Computed values

We ran r²SCAN+rVV10 on AsVSe4 [P-6m2] and found that its magnetization M is 0.17 Bohr magnetons per atom.